First-principles data

Task: estimate the r²SCAN result for Th13Co8Au6Pb13 (R3, No. 146).
Answer: average volume per atom 25 Å³ per atom